When Hf3Ge2 (P4/mbm) (at 2.5 GPa) is calculated with HSE03, the atomic volume is 18.6 Å^3/atom. We ran r2SCAN on ordered GeSe0.25Te0.75 (Cm) and found that its atomic volume is 27.0 Å^3/atom. We ran HSE06 on MoCr4Al (F-43m) (+1.5% uniaxial strain along [110]) and found that its atomic volume is 12.5 Å^3/atom. We ran EAM (force field) on CoPtCu5 (R3m) ((0001)-plane biaxial strain: -1.2%) and found that its atomic volume is 11.9 Å^3/atom. We ran PBEsol on IrMn3Ag2 (Pm) ((001)-plane biaxial strain: -1%) and found that its atomic volume is 14.4 Å^3/atom. When ordered Hg0.75Zn0.25S (Amm2) is calculated with Stillinger-Weber (force field), the atomic volume is 23.7 Å^3/atom. We ran r²SCANh on Ag2HgGeS4 (I-42m) and found that its atomic volume is 23.1 Å^3/atom. When MnNiS2O8 (P-3m1) is calculated with PBEsol, the atomic volume is 11.4 Å^3/atom. We ran optPBE-vdW on LiAgGe2 (P-6m2) and found that its atomic volume is 33.8 Å^3/atom. We ran LDA on diboron triselenide (B2Se3) (P3_121) and found that its atomic volume is 20.0 Å^3/atom. When ordered Ti3Sc0.5In0.5N (P4/mmm) is calculated with PBEsol, the atomic volume is 14.6 Å^3/atom. When Au3Ag4 (I4/mmm) is calculated with HSE06, the atomic volume is 17.8 Å^3/atom. When AlGaSSe2 (Cc) is calculated with HSE06, the atomic volume is 24.5 Å^3/atom. We ran MACE-MPA-0 (machine-learned potential) on CdMnSi (P4/nmm) and found that its atomic volume is 16.1 Å^3/atom. We ran HSE06+D3 on argon (Ar) (Fm-3m) (at 4.5 GPa) and found that its atomic volume is 26.8 Å^3/atom. We ran PET-MAD-S 1.6 (machine-learned potential) on Pd2CuSn4 (R-3m) ((11-20)-plane biaxial strain: +2%) and found that its atomic volume is 21.1 Å^3/atom.